Calculated properties

compound, space group, method, E_g^dir − E_g (DD-r2SCANH) [eV]
Al₆Ca₂O₁₁, C2/m, DD-r2SCANH, 0.03